Computed values

Calculations on amorphous TiO2 with one added Li atom (charge +1, mean over cells) with r²SCAN+rVV10 on r²SCAN geometries (remark: not checked against measurements; a learned potential made the glass) yield an Em for migration 10 Å away from the lowest-energy site of 1.39 eV.